[r²SCAN+U] BaMn(PO4)F2 [P21/c], (010) surface, ending in O over Ba, from the bulk band edges: ionization energy = 5.2 eV
[r²SCAN+U] Cr2Al4O9 [P-3c1, trigonal], (10-10)-oriented surface, top layer O, then Al2O2, from the bulk band edges: ionization energy = 7.3 eV
[r2SCAN meta-GGA] ScCuS2 [P3m1, trigonal], (10-12)-oriented surface, top layer S, then Cu, from the bulk band edges: ionization energy = 5.0 eV
[r2SCAN meta-GGA] LiBa2ReN4 [P21/m], (001) surface, ending in Ba over LiN, from the bulk band edges: ionization energy = 3.2 eV
[HSE06 hybrid DFT] CuYCaSe3 [Cmcm, orthorhombic], (010)-oriented surface, top layer Ca, then 2 Se, from the bulk band edges: ionization energy = 4.0 eV
[r2SCAN meta-GGA] L21 AlNbFe2, (110)-oriented surface, top layer AlNbFe2, then AlNbFe2, from the bulk band edges: ionization energy = 4.6 eV
[HSE06 hybrid DFT] NbCrSr2O6 [Fm-3m, cubic], (111)-oriented surface, top layer half a plane of Cr, then SrO3, from the bulk band edges: ionization energy = 4.7 eV
[HSE06 hybrid DFT] Sn2CdBeAs4 [I-42m, tetragonal], (110)-oriented surface, top layer half a plane of As, then BeCdAs2, from the bulk band edges: ionization energy = 5.2 eV
[r2SCAN meta-GGA] BiGd3O7 [P-1, triclinic], (001)-oriented surface, top layer half a plane of Bi, then 2 O, from the bulk band edges: ionization energy = 5.4 eV
[HSE06 hybrid DFT] KAlAs2O7 [P-1], (010) surface, ending in half a plane of K2O2 over AsO, from the bulk band edges: ionization energy = 7.6 eV
[r2SCAN meta-GGA] In2Cu2Se3S [C2, monoclinic], (20-1)-oriented surface, top layer Cu, then S, from the bulk band edges: ionization energy = 5.2 eV
[HSE06 hybrid DFT] NbSmBa2O6 [Fm-3m, cubic], (110)-oriented surface, top layer 2 O, then Ba2SmNbO2, from the bulk band edges (remark: 4f levels left out): ionization energy = 6.5 eV
[HSE06 hybrid DFT] CuSiAsS [R3m, rhombohedral], (11-20)-oriented surface, top layer CuSiAsS, then CuSiAsS, from the bulk band edges: ionization energy = 5.1 eV
[r²SCAN+rVV10] HgMgTe2 [R3m, rhombohedral], (01-18)-oriented surface, top layer HgMgTe2, then HgMgTe2, from the bulk band edges: ionization energy = 5.5 eV
[HSE06 hybrid DFT] α-ZnP2, (001)-oriented surface, top layer Zn, then P, from the bulk band edges: ionization energy = 5.3 eV
[HSE06 hybrid DFT] BaS2C2N2 [C2/c, monoclinic], (11-1)-oriented surface, top layer S, then C, from the bulk band edges: ionization energy = 7.1 eV
[r²SCAN+U] NiBa2F6 [I4/mmm, tetragonal], (101)-oriented surface, top layer half a plane of F, then Ba, from the bulk band edges: ionization energy = 7.2 eV
[r2SCAN meta-GGA] BaPdF4 [I4/mcm], (100) surface, ending in 2 F over BaPd, from the bulk band edges: ionization energy = 6.2 eV
[r2SCAN meta-GGA] Ru2Ca4O9 [P21/c, monoclinic], (100)-oriented surface, top layer half a plane of Ca, then O and CaO, from the bulk band edges: ionization energy = 3.0 eV
[HSE06 hybrid DFT] Y3Au3Sb4 [I-43d], (100) surface, ending in half a plane of Y2Au2 over 2 Sb, from the bulk band edges: ionization energy = 4.7 eV
[HSE06 hybrid DFT] Al3O3N [Pnma, orthorhombic], (100)-oriented surface, top layer half a plane of AlON, then Al2O2, AlON and Al2O2, from the bulk band edges: ionization energy = 8.0 eV
[HSE06 hybrid DFT] VAlO4 [C2221, orthorhombic], (100)-oriented surface, top layer Al, then 2 O, from the bulk band edges: ionization energy = 9.2 eV
[HSE06 hybrid DFT] Na2O2 [P-62m, hexagonal], (11-20)-oriented surface, top layer Na, then 2 Na and 6 O, from the bulk band edges: ionization energy = 2.9 eV
[HSE06 hybrid DFT] Zn3TeSe2 [Cc, monoclinic], (33-1)-oriented surface, top layer Zn, then Zn2TeSe2, from the bulk band edges: ionization energy = 6.0 eV
[r2SCAN meta-GGA] Y7LaO12 [I212121, orthorhombic], (101)-oriented surface, top layer O, then YO, Y2O2, YO, O and Y, from the bulk band edges: ionization energy = 5.1 eV
[r2SCAN meta-GGA] Ba3ScCO3F7 [Cmcm, orthorhombic], (010)-oriented surface, top layer half a plane of F, then C, from the bulk band edges: ionization energy = 8.0 eV
[HSE06 hybrid DFT] BaCu(PO4)F [P212121], (010) surface, ending in half a plane of O over half a plane of O, Cu, O, P, F, BaO, BaO, F, P, O, Cu, 2 O, 2 O and Cu, from the bulk band edges: ionization energy = 8.0 eV
[r²SCAN+rVV10] DyNaSe2 [R-3m, rhombohedral], (10-14)-oriented surface, top layer DyNaSe2, then DyNaSe2, from the bulk band edges (remark: 4f levels left out): ionization energy = 5.3 eV
[HSE06 hybrid DFT] α'-Sr2SiO4, (001)-oriented surface, top layer Sr, then 2 O, from the bulk band edges: ionization energy = 5.2 eV
[r2SCAN meta-GGA] TaRhSn [F-43m], (100) surface, ending in half a plane of Rh over TaSn, from the bulk band edges: ionization energy = 4.8 eV
[HSE06 hybrid DFT] CdMgSe2 [P-4m2, tetragonal], (100)-oriented surface, top layer MgSe, then CdSe, from the bulk band edges: ionization energy = 6.4 eV
[HSE06 hybrid DFT] LaNbO4 [I41/a], (001) surface, ending in 2 O over LaNb, from the bulk band edges: ionization energy = 8.1 eV